## LiZnGaAs2 (P-4m2)
r2SCAN+rVV10 results
enthalpy of formation: -0.5 eV atom⁻¹

## Ti2BO (Cmcm)
r2SCAN meta-GGA results
elastic shear modulus: 159 GPa
elastic modulus (E): 384 GPa

## B2TeO6 (P-1)
r2SCAN+rVV10 results
crystallographic density D_x: 4.29 g/cm^3
signed distance to the hull of all other phases (positive above): 39 meV/atom
E_coh: 5.42 eV atom⁻¹

## LaMoN3 (Pna21)
r2SCAN meta-GGA results
computed bandgap: 1.1 eV

## Sc5Zr3 (Amm2)
r2SCAN meta-GGA results
remark: the magnetic order is undecided
net spin moment: 0.2 μ_B/atom

## Na3Ba4AgTe4F4 (P-42m)
r2SCAN+rVV10 results
volume: 26 Å³ per atom

## Ca5Ag2N4 (P4/ncc), (100) face
RPBE results
N adsorption energy (RPBE): 0.77 eV

## Cr2SnF8 (P2/c)
r2SCAN meta-GGA results
elastic shear modulus: 31 GPa
elastic modulus (E): 73 GPa

## Cs8Zr4Ti12O35Te (P1)
r2SCAN meta-GGA results
volume: 19 Å³ per atom

## Ir4Si3As2Te3 (C2)
r2SCAN+rVV10 results
enthalpy of formation: -0.5 eV atom⁻¹

## CaRuAl2 (Cmcm)
r2SCANh results
net spin moment: 0.0 μ_B/atom

## ZnSiAs2 (P-4m2), (210) face
r2SCAN meta-GGA results
surface energy σ: 0.8 J m⁻²

## Cs2TeBrClF4 (P21/c)
r2SCAN meta-GGA results
computed bandgap: 4.0 eV

## brookite TiO2
G0W0 with the Bethe-Salpeter equation (from r2SCAN) results
computed optical gap E_opt from G_0W_0 plus the Bethe-Salpeter equation: 3.63 eV
energy of the lowest-lying direct excitonic state at the G₀W₀+BSE level: 3.63 eV
computed exciton binding energy included in the optical gap: 0.29 eV
lab value: band gap = 3.2 eV (brookite, direct)

## Y2BeSi (Amm2)
r2SCAN meta-GGA results
net spin moment: 0.2 μ_B/atom

## MgBeAl2Si2N6 (Pc)
r2SCAN meta-GGA results
enthalpy of formation: -1.4 eV atom⁻¹